1. Th2C3 [I-43d]: r2SCAN ⟨γ⟩_Wulff 1.33 J m-2, equilibrium morphology flatness 1, elongation of the Wulff shape 1, ΔEf (5 nm particle) -0.213 eV/atom
2. BaOs2P2 [I4/mmm, no. 139], face: (0 0 1): r2SCAN ⟨γ⟩_Wulff 1.19 J m-2, Wulff area fraction of the main facet family 37 %, equilibrium morphology flatness 1.9, elongation of the Wulff shape 1, Wulff crystal sphericity 0.88, ΔEf (5 nm particle) -0.604 eV/atom